DFT results

cubic perovskite BaNbO₃ (Pm-3m), Ta_Nb defect, 1 of 8 replaced by r2SCAN => substitution energy -0.3 eV
protactinium(IV) chloride (PaCl₄), (001) film, roughly 8 angstroms thick by HISS => net magnetic moment 0.2 μB/atom